Calculated properties

formula  space group  case  theory  outer atoms move out from slab middle (O) [Å]
CuRh(SO4)2  #12  (110) facet, O-terminated, with S and 3 O beneath  r2SCAN  -0.05